First-principles data

[transition-state theory on r²SCAN-D4//PBE0-D3(BJ)] the gas-phase reaction P(vinyl)3 → PH(vinyl)2 + C2H2 (remark: not checked against measurements): base-10 logarithm of the high-pressure limiting rate constant (in s⁻¹) at 200 °C = -17.2, base-10 logarithm of the high-pressure limiting rate constant (in s⁻¹) at 300 °C = -11.9, base-10 logarithm of the high-pressure limiting rate constant (in s⁻¹) at 400 °C = -8.1
[PBE0-D3(BJ)//ωB97X-D3(BJ)] capture of a free electron by vapor-phase Co(CO)2(NO)(PH3) with dissociation to Co(CO)2(NO)⁻ + PH3 (remark: not checked against measurements): minimum energy thermochemically required for the reaction at 0 K = -0.52 eV
[r²SCAN-D4//ωB97X-D3(BJ)] the gas-phase insertion Pt(CH3)2(cod) + SiCl2 → Pt(SiCl2CH3)(CH3)(cod), cod: 1,5-cyclooctadiene (remark: the same calculation in ωB97M-V missed its lab check on activation energies): ΔH‡(298 K) relative to separated reactants on the singlet surface = -69.4 kJ mol⁻¹
[HSE06-D3(BJ)//r²SCAN+rVV10] defective α-AlF3(01-12) surface with one AlF3 added as an ad-unit, reaction Al* + 3 F* + CH4(g) → AlF2(CH3)(g) + HF(g) at the added Al atom (originally bonded to 5 F), 1.92 nm² cell (remark: r2SCAN+rVV10 missed its lab check on which materials etch): ΔE_rxn per atom removed (overall reaction) = 4.82 eV
[HSE06-D3//r²SCAN+rVV10] adsorbed SOCl2 on amorphous HfO2 at an OH coverage of 6.7 groups per nm², coverage 0.84 per nm², intact (remark: not checked against measurements; one small patch, and a learned potential made the glass; at best metastable, as a reacted form is lower in r2SCAN+rVV10): binding energy to the surface (negative if bound) = -0.93 eV
[RPBE//rev-vdW-DF2] reaction CpH* → (Cp)* + H* on Al-terminated γ-TiAl(110) (remark: not checked against measurements): reaction energy with each species adsorbed separately = -0.52 eV
[PBEsol + Boltzmann transport with a constant relaxation time] Re2C [P63/mmc], r2SCAN structure (remark: the same calculation in r2SCAN missed its lab check on Hall coefficients for a constant mean free path; so anisotropic that a polycrystal's value can lie far from the mean): 295 K ordinary Hall coeff. (low field, B along a, − for electrons, + for holes) = 0.779 ×10⁻¹⁰ m³/C, RH (ordinary, B → 0, B ∥ c, T = 295 K, negative if electron-like) = -2.04 ×10⁻¹⁰ m³/C, ordinary Hall coefficient R0 in the weak-field limit at 295 K, averaged over directions (negative for electron-like carriers) = -0.161 ×10⁻¹⁰ m³/C
[transition-state theory on HSE06-D3(BJ)//r²SCAN+rVV10] otherwise H-terminated Ge(001)-(2×1), reaction SiH2I2(g) → SiH2I* + I* (dissociative adsorption) at the two atoms of one dimer (bare Ge and bare Ge), 2.56 nm² cell (remark: r2SCAN+rVV10 missed its lab check on barriers): log10 k_ads→TS (k in s⁻¹) at 300 °C = 10.5, log10 k_ads→TS (k in s⁻¹) at 400 °C = 10.7, log10 k_ads→TS (k in s⁻¹) at 500 °C = 10.9
[r²SCAN + spin-orbit coupling + Boltzmann transport with a constant mean free path] Ca2Pd2Cd [Immm], r2SCAN structure, axes a < b < c (remark: the same calculation in r2SCAN missed its lab check): 295 K ordinary Hall coeff. (low field, B along a, − for electrons, + for holes) = -0.136 ×10⁻¹⁰ m³/C, ordinary Hall coefficient R0 at 295 K in a weak field parallel to b (negative for electron-like carriers) = -0.229 ×10⁻¹⁰ m³/C, RH (ordinary, B → 0, B ∥ c, T = 295 K, negative if electron-like) = -0.814 ×10⁻¹⁰ m³/C, ordinary Hall coefficient R0 in the weak-field limit at 295 K, averaged over directions (negative for electron-like carriers) = -0.393 ×10⁻¹⁰ m³/C
[r²SCAN+rVV10//rev-vdW-DF2] reaction Ru(C6H6)(chd)* → Ru(C6H6)* + chd* on Ru(0001) precovered with 7.5 H per nm², 1.59 nm² cell, chd: 1,3-cyclohexadiene (remark: the same calculation in rev-vdW-DF2 missed its lab check on clean surfaces' barriers; only an estimate, as no saddle converged): energy barrier for the surface reaction from the adsorbed initial state = 3.64 eV, apparent activation energy relative to the gas-phase reactant = 1.65 eV
[GGA-PBEsol] LaPdCd2 [Cmcm], r2SCAN structure, axes a < c < b: resistivity–mean free path product for transport along a, constant-λ approximation = 14.3 ×10⁻¹⁶ Ω m², product of bulk resistivity and electron mean free path for current along b, with constant mean free path = 36.9 ×10⁻¹⁶ Ω m², c-axis ρ₀λ figure of merit in the constant-mean-free-path approximation = 23.5 ×10⁻¹⁶ Ω m², ρ×λ figure of merit (constant mean free path, from the isotropic average of the conductivity tensor) = 21.5 ×10⁻¹⁶ Ω m²
[rev-vdW-DF2] Al(CH3)F2* on Rh(211) (remark: some starts fell apart, so it may be short-lived): shortest adsorbate-to-substrate Al–Rh bond distance = 2.45 Å, shortest adsorbate-to-substrate C–Rh bond distance = 2.13 Å, shortest adsorbate-to-substrate F–Rh bond distance = 2.34 Å, d_Al–C of the adsorbed species = 2.36 Å, longest carbon-hydrogen bond length in the adsorbate = 1.11 Å, longest aluminum-fluorine bond length in the adsorbate = 1.73 Å
[ωB97M-V//ωB97X-D3(BJ)] gaseous ZnEt(OiPr), name: ethyl(isopropoxo)zinc (remark: the ion is at best metastable): Zn(4s) character of the attached electron's orbital at the anion's equilibrium geometry = 41 %, C(2p) character of the attached electron's orbital at the anion's equilibrium geometry = 12 %, C(2s) character of the attached electron's orbital at the anion's equilibrium geometry = 5 %, O(2p) character of the attached electron's orbital at the anion's equilibrium geometry = 5 %, residual weight of the relaxed anion's extra-electron orbital after projecting out the occupied free-atom shells = 34 %, excess-electron orbital RMS radius (optimised anion) = 2.4 Å
[r²SCAN] 4H-SiC:Sn (P63mc, 1.56% of C sites, [Sn] = 7.6×10²⁰ cm⁻³), periodic array of neutral dopants, site beside 4 Si (hexagonal), at the undoped r2SCAN lattice, site symmetry 3m (remark: not checked against measurements; another form is close in energy, and other methods may prefer it): mean Sn nearest-neighbour bond length = 2.275 Å, smallest first-neighbour distance around tin = 2.271 Å, longest bond length around Sn = 2.288 Å, displacement of the Sn atom from its ideal lattice site = 0.01 Å, average distance from the original host atom to its nearest neighbors before substitution = 1.886 Å, mean normal strain (εxx + εyy + εzz)/3 on freeing the cell = 0.606 %
[HSE06 on r²SCAN geometries] amorphous InGaZnO4 with a low mass density of 4.75 g cm⁻³, Zn atom (bonded to 4 O; to 3 O without the defect; 3.87 Å from the defect) at an O vacancy (charge +2; the missing O was bonded to 3 In; nearest metals In at 2.3 Å, In at 2.5 Å, In at 2.7 Å, Ga at 3.2 Å and Ga at 3.6 Å) (remark: such values missed their lab check; a learned potential made the glass): nuclear quadrupole coupling constant C_Q of ⁶⁷Zn = -30.4 MHz
[r²SCAN + T-matrix] B4 zinc oxide, substitutional As impurity at the Zn site, charge +3 (remark: not checked against measurements; the defect's scattering is probably a little low; a weak resonance can come from the cell's size): resonance frequency for phonon scattering = 5.5 THz
[r²SCAN] S-doped wurtzite ZnO (4.17% anion substitution), stress-free, Zn48O46S2 cell (remark: the same calculation in r2SCAN+rVV10 missed its lab check): optical dielectric constant normal to the c-axis = 4.40, out-of-plane optical dielectric constant (parallel to c) = 4.51
[r²SCAN-D4//ωB97X-D3(BJ)] F⁺ fragment ion production via e⁻ + TiF4(C2H4) → TiF3(C2H4) + F⁺ + 2e⁻ in the gas phase (remark: not checked against measurements): minimum energy thermochemically required for the reaction at 0 K = 22.87 eV
[ωB97M(2)//PBE0-D3(BJ)] gas-phase reaction HfCpCl3 → HfCpCl2 + Cl (remark: not checked against measurements): ΔH_rxn at 298 K = 489.0 kJ mol⁻¹
[optB88-vdW//rev-vdW-DF2] *MoOBr4 → *MoBr4 + *O on t-MoSi2(112) (tetragonal phase, Si-terminated) (remark: this method puts whole depositions too far uphill; the surface itself rearranges): reaction energy with each species adsorbed separately = -0.18 eV
[r²SCAN with HSE06 band edges] monoclinic zirconia, interstitial Ti (remark: a lower state may be missing; a charge may not be stable): lowest stable defect charge state = -2 e
[rev-vdW-DF2] MoO2(acac)2 adsorbed on Mo(110), acac: acetylacetonate (remark: some starts fell apart, so it may be short-lived): shortest bond from adsorbate Mo to surface Mo = 2.72 Å, shortest adsorbate-to-substrate C–Mo bond distance = 2.31 Å, shortest adsorbate-to-substrate H–Mo bond distance = 2.05 Å, shortest adsorbate-to-substrate O–Mo bond distance = 2.03 Å, maximum C-C bond length within the adsorbate = 1.52 Å, longest molybdenum-oxygen bond length in the adsorbate = 2.37 Å
[HSE06-D3(BJ)//r²SCAN+rVV10] bare (111) facet of bixbyite-structured Y2O3, reaction Y(acac)* + Hacac(g) → Y(acac)2* + H* (on O) at a top Y atom (originally bonded to 5 O), 1.94 nm² cell (remark: not checked against measurements; a state may be metastable): reaction energy of the ligand's uptake = -2.05 eV
[r²SCAN+rVV10] bare TiN(100), reaction MoCl5 → MoCl4* + Cl* at a full inhibitor layer of 1,2,4-triazole (bound by triazole → C2H2N3* + ½ H2; 5.6 per nm²), less one molecule per cell,, 1.78 nm² cell (remark: not checked against measurements; from a constrained structure, not a true saddle): apparent activation energy relative to the separated reactants = -2.85 eV, transition-state destabilization by the inhibitor (positive if raised), inhibited minus uninhibited surface at their respective best sites = 2.78 eV